Computed values

NiN2O2F4 (P21/c, no. 14) was studied in r2SCAN+rVV10, where its crystallographic density D_x equals 3.17 g/cm³, its energy relative to the most stable decomposition products equals 22 meV per atom and its cohesive energy equals 3.74 eV atom⁻¹.

In experiments on Ba2SnO4 (I4/mmm), the density is 6.4 g/cm³ (nanostructure, experimental, nanocrystalline powder, hydrostatic in toluene). Within r²SCAN, Ruddlesden-Popper Ba2SnO4 is found to have a crystallographic density D_x of 6.60 g/cm³, an energy relative to the most stable decomposition products of -30 meV per atom and a cohesive energy of 5.28 eV atom⁻¹.

Within r²SCAN, AgPb2O4 (R-3m, no. 166) is found to have a crystallographic density D_x of 8.57 g/cm³, an energy relative to the most stable decomposition products of 84 meV per atom and a cohesive energy of 3.61 eV atom⁻¹.

Within r²SCAN, LiY (P63/mmc) is found to have a crystallographic density D_x of 3.06 g/cm³, an energy relative to the most stable decomposition products of 172 meV per atom, a cohesive energy of 2.68 eV atom⁻¹ and a N(E_F) of 1.07 per eV per atom.